First-principles data

We ran r2SCAN+rVV10 on boehmite (AlO(OH)) (Cmc2_1) and found that its bulk modulus is 118 GPa. Measurements on AlO(OH) (phase not stated) find a bulk modulus of 134 GPa.

We ran r2SCAN meta-GGA on the (0001) surface of Lu2Mg3Pb3 (P63/mcm) and found that its surface energy is 0.74 J/m².